{"compound": "reaction Ru(cymene)(chd)* → Ru(cyclo[CH2CHCHCHCHCH])(cymene)* + H* on Ru(10-15) precovered with 0.6 cymene per nm²", "system": "1.69 nm² cell, chd: 1,3-cyclohexadiene, cymene: p-cymene", "method": "rev-vdW-DF2", "remark": "the barrier may be far too high, as the path may not begin at the reactant's lowest pose; the layer rearranges into a higher form than its reference, and a lower one may exist; the search may have missed a lower arrangement of the layer", "C-H distance in the transition state (breaking bond) [Å]": 1.36, "magnitude of the transition state's imaginary frequency (rigid slab) [cm-1]": 412, "net Bader charge on the adsorbate in the transition state [e]": -0.79, "zero-point correction to the forward barrier [eV]": -0.10}
{"compound": "the reaction CHCHCCHO* + O* → CHCHCCO* + OH* on Rh(100)", "method": "rev-vdW-DF2", "C-H distance in the transition state (breaking bond) [Å]": 1.48, "H-O distance in the transition state (forming bond) [Å]": 1.25, "magnitude of the transition state's imaginary frequency (rigid slab) [cm-1]": 1610, "net Bader charge on the adsorbate in the transition state [e]": -1.35, "zero-point correction to the forward barrier [eV]": -0.15}
{"compound": "*CHC(CF3)O + *O → *CC(CF3)O + *OH on Ir(100)", "method": "rev-vdW-DF2", "C-H distance in the transition state (breaking bond) [Å]": 1.41, "H-O distance in the transition state (forming bond) [Å]": 1.19, "magnitude of the transition state's imaginary frequency (rigid slab) [cm-1]": 1289, "net Bader charge on the adsorbate in the transition state [e]": -1.35, "zero-point correction to the forward barrier [eV]": -0.14}